Simulation summary

- IrO2 (space group P4_2/mnm), diffusion of interstitial Cl, Cl on the O site with that atom kicked out in the ground state, along the fastest diffusion direction, [001], at 1 bar Cl2, assuming a dilute solution and no compound formation: r2SCAN+rVV10 + harmonic transition-state theory on rescaled r2SCAN geometries and vibrations (remark: not checked against measurements; one saddle of the network is mostly a move of host atoms, with an assumed prefactor; an unconverged hop may be higher; a lower path may have been missed; reaching this path from the most stable site may cost more) log10 of the permeability in atoms/(m s) (100 °C) -70.8, log10 of the permeability in atoms/(m s) (400 °C) -31.5, log10 of the permeability in atoms/(m s) (800 °C) -13.3
- 4H-CSi, complex formed by B replacing Si and Mg replacing Si, 4H polytype, charge 0, spin 3/2, on the quasi-cubic site of Si and the quasi-cubic site of Si, about C1 symmetry, nucleus: B with 4 C at 1.67 to 1.77 Å, part of the defect, 1.67 Å from the atom with the most spin: HSE (remark: the ground state is unsure) net spin on the atom (in its Voronoi cell) 0.002 electrons, net s spin on the atom (in its PAW sphere) -0.004 electrons, net p spin on the atom (in its PAW sphere) -0.002 electrons
- short-circuited TiN(111)/HfO2(001)/TiN(111) capacitor with a polar Pca2_1 film and Ti-terminated electrodes, 8 cation planes thick, rock-salt TiN strained to fit the film, abrupt single-domain model, polarization counted from cubic fluorite, with 1/2 O removed for each outermost cation at its top interface, polarized toward the top interface, planes counted from the interface that the polarization points away from: r2SCAN+rVV10 (remark: not checked against measurements) mean cation Bader charge in cation plane 1 2.16 e, mean cation Bader charge in cation plane 2 2.65 e, mean cation Bader charge in cation plane 3 2.66 e, mean cation Bader charge in cation plane 4 2.66 e, mean cation Bader charge in cation plane 5 2.66 e, mean cation Bader charge in cation plane 6 2.65 e
- alpha-quartz O2Si (space group P3_221), complex formed by Ga replacing Si and S replacing O, charge +2, spin 1/2, about C1 symmetry, nucleus: Si with 3 O at 1.58 to 1.60 Å and 1 S at 2.35 Å, 2.35 Å from the atom with the most spin: PBEsol on HSE06 geometries net spin on the atom (in its Voronoi cell) 0.003 electrons
- bimolecular gas-phase abstraction step O + Ta(CH3)3Cl2 → Ta(CH2)(CH3)2Cl2 + OH: r2SCAN-D4//ωB97X-D3(BJ) (remark: the same calculation in ωB97M-V missed its lab check on transition metals' reaction enthalpies) reaction enthalpy at 298 K -47.6 kJ/mol
- Ir(111), with a quarter layer of O in fcc hollows (2×2), Al atom (bonded to 3 N, and to O of the surface) of intact adsorbed Al(NMe2)3, coverage 0.98 per nm²: RPBE ΔSCF on r2SCAN+rVV10 geometries (remark: not checked against measurements) core-level Al 2p3/2 binding-energy shift (relative to Al bonded to 3 N in gaseous Al(NMe2)3, after adding the adsorbate-free surface's work function) 0.13 eV
- Ni3Si (space group Pm-3m), L1₂, (111) plane, [11-2] shear direction, other stresses zero: r²SCAN volume change (at 1.4% shear strain) 0.0 %, volume change (at 3.5% shear strain) 0.1 %
- W replacing Ni at the coincidence-site interface joining the (110) face of NiAl to the N-terminated (000-1) face of wurtzite AlN, substituting on the most compressed Ni site, one solute atom per 0.93 nm², matched at 8:11 surface cells, rotated by 12.4°, AlN strained by 3.7% and -2.7%: r²SCAN (remark: not checked against measurements; an idealized interface, with no sites tried inside the AlN) segregation energy from a substitutional site in bulk NiAl (negative if bound) 0.00 eV
- gaseous Cr(thd)2(bipy), from the crystal with space group Pbcn, 4 formula units per primitive cell: rev-vdW-DF2 dipole moment 0.54 D, mean Cr-O bond length 1.956 Å, mean Cr-N bond length 1.990 Å
- NTi (space group Fm-3m), ordered alloy with Mo substituting for 1 of 8 Ti atoms, neutral Ti7MoN8 cell of symmetry Fm-3m, in tension along [100], other stresses relaxed: r²SCAN volume change (at 1% tensile strain) 0.6 %, volume change (at 2.5% tensile strain) 1.6 %, volume change (at 5% tensile strain) 3.3 %, volume change (at 7.5% tensile strain) 5.1 %, volume change (at 10% tensile strain) 6.7 %, volume change (at 12.5% tensile strain) 8.4 %
- decomposition of SiH2I2* to SiHI2* + H* over silicon-terminated Mo3Si(110) with preadsorbed chlorine (8.9 atoms/nm²), A = 1.35 nm²: harmonic transition-state theory on optB88-vdW//rev-vdW-DF2 (remark: the same calculation in rev-vdW-DF2 missed its lab check on clean surfaces' barriers; it may split as it lands; the barrier may be too high, as the path starts above the reactants' lowest state; the surface itself rearranges; the layer rearranges into a higher form than its reference, and a lower one may exist) log10 of the forward rate constant in s⁻¹ (200 °C) -16.7, log10 of the forward rate constant in s⁻¹ (300 °C) -11.7, log10 of the forward rate constant in s⁻¹ (400 °C) -8.2
- post-reactive complex for WH2F4 + BH3 → WH3F3 + BH2F (ligand exchange, gas phase), S = 0: r2SCAN-D4//ωB97X-D3(BJ) (remark: not checked against measurements) enthalpy at 298 K relative to the separated reactants -125.7 kJ/mol
- amorphous phase of InGaZnO4 (3 K/ps quench), Ga atom (bonded to 4 O; 3.92 Å from the defect) at an O vacancy holding two H (charge +2; as one H on metal and a hydroxyl; the missing O was bonded to 2 In and 2 Zn; nearest metals In at 2.1 Å, In at 2.1 Å, Zn at 2.2 Å, Zn at 2.5 Å and Ga at 3.4 Å): r²SCAN (remark: not checked against measurements; a learned potential made the glass; without the cell's charged background, about 0.2 eV higher per unit of positive charge; with the core hole its sign may differ) initial-state Ga 1s binding-energy shift (relative to its element's mean in the defect-free film) 0.29 eV, initial-state Ga 1s binding-energy shift (relative to the same atom without the defect) 0.19 eV
- hafnon (HfO4Si), Er replacing Hf, Δμ_i = 0 for all elements, relative to the elemental phases: r2SCAN with HSE06 band edges (remark: the guest's 4f shell is frozen; not checked against measurements) formation energy with Fermi level in mid gap 0.36 eV, most stable charge with Fermi level in mid gap -1 e
- TiAl (space group P4/mmm), L10 structure, in shear on (001) along [100], other stresses relaxed: r²SCAN (remark: run without spin, though a magnetic state lies lower at the highest stress) volume change (at 1.4% shear strain) 0.0 %, volume change (at 3.5% shear strain) 0.1 %, volume change (at 7% shear strain) 0.5 %, volume change (at 10.5% shear strain) 1.0 %, volume change (at 14% shear strain) 1.7 %, volume change (at 17.5% shear strain) 2.5 %
- amorphous HfO2 with 6.7 F per nm², O atom (bonded to O and 2 Hf of the surface) of adsorbed atomic O, coverage 0.84 per nm²: r2SCAN on r2SCAN+rVV10 geometries (remark: one small patch, and a learned potential made the glass; the surface is metastable, as it has a lower form; a bond of the surface opens; less sure, as electrons probably drifted into a level that the hole pulls down) Bader charge of O (with the core hole, counting its charge) -0.38 e, adsorbate's gain of Bader electrons with the core hole (which overstates the charge transfer) 0.72